O-deficient site (V_O) with added S close to the a-Al₂O₃/a-InGaZnO₄ interface, at a depth of 2.0 Å in amorphous Al₂O₃ from interface 1
functional: HSE06
remark: one site in one model; this method missed its lab check
isotropic S-33 hyperfine coupling constant of the atom with the largest spin density, charge state +1: 35.0 MHz

O-deficient site (V_O) with added S close to the a-HfO₂/a-In₃GaZn₂O₈ interface, at a depth of 0.5 Å in amorphous In₃GaZn₂O₈ from interface 1
functional: HSE06
remark: one site in one model; this method missed its lab check
isotropic S-33 hyperfine coupling constant of the atom with the largest spin density, charge state +1: 56.6 MHz